At the DD-PBE0 on HSE06 geometries level, Ti_Hf-V_O in HfSiO4 (hafnium(IV) silicate) (#141) (charge -1, spin 1/2, about Cs symmetry, nucleus: Ti with 7 O at 2.11 to 2.27 Å, part of the defect and with the most spin) shows an integrated spin magnetization in the atom's Voronoi volume of 0.950 electrons.

At the r2SCAN on HSE06 geometries level, a Sb_N center in AlN (aluminium nitride) (charge +1, spin 1/2, about C3v symmetry, nucleus: Al with 4 N at 1.85 to 1.95 Å and 1 Al at 2.61 Å, 4.73 Å from the atom with the most spin, mean of 3 alike) shows an integrated spin magnetization in the atom's Voronoi volume of 0.007 electrons.

At the DD-PBE0 on HSE06 geometries level, Se_Si-H_i in Si (elemental silicon) (charge 0, spin 1/2, about C3v symmetry, nucleus: Si with 1 H at 1.53 Å and 3 Si at 2.33 Å, 4.59 Å from the atom with the most spin) (remark: the cell is far too small for this state) shows an integrated spin magnetization in the atom's Voronoi volume of 0.006 electrons.

According to HSE06 hybrid DFT, Sc on Si's site next to vanadium (V, which isn't a vacancy) on Si's site in 4H-SiC (P63mc) (4H polytype, charge -1, spin 1/2, on the quasi-cubic site of Si and the quasi-cubic site of Si, about C1 symmetry, nucleus: Si with 4 C at 1.86 to 1.89 Å, 3.07 Å from the atom with the most spin, mean of 2 alike) has an integrated spin magnetization in the atom's Voronoi volume of 0.008 electrons, a N_s↑ − N_s↓ in the atom's PAW sphere of 0.003 electrons and a p contribution to the site's PAW-sphere spin magnetisation of 0.004 electrons.

At the HSE06 hybrid DFT level, Bi on Sn's site in rutile SnO2 (P42/mnm) (charge 0, spin 1/2, about D2h symmetry, nucleus: Sn with 6 O at 2.05 to 2.08 Å, 3.25 Å from the atom with the most spin, mean of 2 alike) shows an integrated spin magnetization in the atom's Voronoi volume of 0.002 electrons, a N_s↑ − N_s↓ in the atom's PAW sphere of 0.003 electrons, a p contribution to the site's PAW-sphere spin magnetisation of -0.002 electrons, a d-projected spin magnetization within the atom's PAW sphere of 0.002 electrons and a f-projected spin magnetization within the atom's PAW sphere of 0.001 electrons.

At the r2SCAN on HSE06 geometries level, Hf_Zr-Ta_Zr in baddeleyite (zirconium oxide) (charge 0, spin 1/2, about C1 symmetry, nucleus: Ta with 7 O at 2.01 to 2.24 Å, part of the defect and with the most spin) shows an integrated spin magnetization in the atom's Voronoi volume of 0.593 electrons.

According to PBEsol on HSE06 geometries, Ba_Hf-Ti_Hf in m-hafnium dioxide (charge -1, spin 1/2, about C1 symmetry, nucleus: Ti with 6 O at 1.85 to 2.18 Å, part of the defect, 2.97 Å from the atom with the most spin) (remark: this charge is never the stable one) has an integrated spin magnetization in the atom's Voronoi volume of 0.004 electrons.

At the DD-PBE0 on HSE06 geometries level, Al_Si-B_Si in sinoite (disilicon dinitride oxide) (charge -1, spin 1/2, about C1 symmetry, nucleus: Si with 1 O at 1.62 Å and 3 N at 1.70 to 1.77 Å, 1.77 Å from the atom with the most spin) shows an integrated spin magnetization in the atom's Voronoi volume of 0.004 electrons.

According to r2SCAN on HSE06 geometries, Sn_Ge-H_i in Ge (germanium) (at the measured lattice, charge 0, spin 1/2, about C3v symmetry, nucleus: Ge with 1 H at 1.64 Å, 3 Ge at 2.45 Å and 1 Sn at 2.84 Å, 2.84 Å from the atom with the most spin) (remark: this charge is never the stable one; sensitive to the k-mesh) has an integrated spin magnetization in the atom's Voronoi volume of 0.017 electrons.

At the HSE06 hybrid DFT level, As_Ga-V_Ga in GaAs (gallium monoarsenide) (charge 0, spin 1/2, about C1 symmetry, nucleus: As with 4 Ga at 2.45 to 2.47 Å, 4.05 Å from the atom with the most spin) (remark: probably depends on the cell's size) shows an integrated spin magnetization in the atom's Voronoi volume of 0.041 electrons, a N_s↑ − N_s↓ in the atom's PAW sphere of 0.001 electrons and a p contribution to the site's PAW-sphere spin magnetisation of 0.023 electrons.

At the r2SCAN on HSE06 geometries level, interstitial vanadium (V, which isn't a vacancy) in zinc-blende SiGe (F-43m) (an ordered alloy, charge +1, spin 2, about Td symmetry, nucleus: V with 4 Si at 2.51 Å and 6 Ge at 2.80 to 2.82 Å, part of the defect and with the most spin) (remark: the ground state is unsure; a mean over unlike nuclei or directions) shows an integrated spin magnetization in the atom's Voronoi volume of 2.709 electrons.

At the PBEsol on HSE06 geometries level, Si on La's site next to interstitial H in hexagonal La2O3 (P-3m1) (charge +1, spin 1/2, about C1 symmetry, nucleus: La with 7 O at 2.33 to 2.80 Å and 1 H at 2.79 Å, with the most spin) (remark: this charge is never the stable one; probably depends on the cell's size) shows an integrated spin magnetization in the atom's Voronoi volume of 0.137 electrons.